Calculated properties

[rev-vdW-DF2] H2O* dissociating to OH* + H* on Ru(10-15) at 2.4 Me-amd/nm², 1.69 nm² cell, Me-amd: N,N'-dimethylacetamidinate (remark: this method missed its lab check on clean surfaces' barriers; any barrier to entering the layer is left out): transition-state energy referenced to the vapor-phase reactant = 0.00 eV